formula  system  functional  remark  result
regular Si-Si bond with added 2 H near the interface of SiO2 on Si(001) (model 2)  Si side of interface 1, d = 1.9 Å  HSE06 hybrid DFT  one site in one model; this method missed its lab check  a_iso (29Si, atom with the most spin, q = +1) -724.5 MHz
V_O near the Si4O5N2/Si(001) interface  3.4 Å from interface 2 in a-Si4O5N2, coordinated by 2 Si  HSE06 hybrid DFT  one site in one model; this method missed its lab check  a_iso (29Si, atom with the most spin, q = +1) -1028.0 MHz
interstitial H near the interface of HfO2 on Si(001)  0.3 Å into the Si from interface 1, the upper (001) face of Si against HfO2, bonded to 1 O at charge +1, bonded to 2 Hf at charge -1  HSE06 hybrid DFT  one site in one model; this method missed its lab check  a_iso (29Si, atom with the most spin, q = 0) -112.1 MHz
O vacancy close to the GaN(1-100)/SiO2 interface  3.5 Å from interface 2 in a-SiO2, coordinated by 2 Si  HSE06 hybrid DFT  one site in one model; this method missed its lab check  a_iso (29Si, atom with the most spin, q = +1) -1226.7 MHz
Si vacancy with added 2 H near the interface of Si3N4 on Si(001)  Si side of interface 1, d = 3.8 Å  HSE06 hybrid DFT  one site in one model; this method missed its lab check  a_iso (29Si, atom with the most spin, q = -1) -451.9 MHz
a Si dangling bond (backed by three C) near the interface of SiO2 on 4H-SiC(1-100)  0.4 Å into the 4H-SiC from interface 2  HSE06 hybrid DFT  one site in one model; this method missed its lab check  a_iso (29Si, atom with the most spin, q = 0) -618.6 MHz